- HfSi₅N₈ (space group I4̄), [001] axis strained uniaxially by -0.8%: GFN1-xTB (tight binding) energy relative to the unstrained cell 0.296 meV/atom, uniaxial stress, positive in tension -1.078 GPa
- LiFe6Ge3Si (space group R3m), -2.4% uniaxial strain along [0001]: MACE-MPA-0 (machine-learned potential) energy relative to the unstrained cell 4.412 meV/atom, uniaxial stress, positive in tension -4.820 GPa
- MoWO6 (space group P4mm), -1.6% biaxial strain in the (001) plane: DFT-PBE (remark: doubtful) energy relative to the unstrained cell 8.462 meV/atom
- ZnCdSeTe (space group P3m1), +1% biaxial strain in the (11-20) plane: Stillinger-Weber (force field) energy relative to the unstrained cell 1.695 meV/atom, mean in-plane stress, positive in tension 0.961 GPa
- Ca₂CdGe (space group Fmmm), ε = +2% along [001], all other strain components zero: PET-OMat-S (machine-learned potential) energy relative to the unstrained cell 2.077 meV/atom, uniaxial stress, positive in tension 1.224 GPa
- silica (space group P6₂22), (101̄0) biaxial strain, ε = -1.2%: non-SCC DFTB (tight binding) energy relative to the unstrained cell 2.538 meV/atom, mean in-plane stress, positive in tension -2.614 GPa
- cubic indium arsenide (space group F4̄3m), (001) biaxial strain, ε = -2%: GFN1-xTB (tight binding) energy relative to the unstrained cell 3.107 meV/atom, mean in-plane stress, positive in tension -0.906 GPa
- double perovskite BYNO, +1% (111) biaxial strain, out-of-plane dimension fixed: DFT (r2SCAN) energy relative to the unstrained cell 3.173 meV/atom, mean in-plane stress, positive in tension 3.276 GPa